Cs2PdH2 (space group Pnnm), (001) surface, 16.3 Å film by HISS+SOC → calculated smallest direct gap 2.469 eV
SrPdZnSn$_2$, thin (100)-oriented layer, ca. 9 Å thick, in the ordered crystal's own setting, outermost Pd sites occupied by Au by HSE06 hybrid DFT → density of states within about 0.2 eV of the Fermi level 0.395 states/eV per atom